{"compound": "Cd6Se5Te", "space_group": "#8", "system": "under biaxial strain of +1.5% in the (010) plane", "method": "r2SCAN meta-GGA", "longest distance from Cd to its first shell of neighbours [Å]": 2.837, "strain normal to the (010) plane [%]": -1.574}
{"compound": "ordered NiGe0.25Si0.75", "space_group": "#146", "method": "r2SCAN meta-GGA", "remark": "doubtful: it includes the strain energy of another functional's geometry", "formation energy [eV per atom]": -0.28}